bare Ru(0001) slab, reaction [C2H5O]* + MoO2Cl2 → Cl* + [C2H5O]MoO2Cl at a full inhibitor layer of ethanol (bound by EtOH → C2H5O* + ½ H2; 5.7 per nm²), 1.57 nm² cell by rev-vdW-DF2//r2SCAN+rVV10 (remark: not checked against measurements) => reaction energy to the adsorbed products, relative to the separated reactants -0.92 eV, overall energy change of reaction from isolated reactants to isolated products -0.10 eV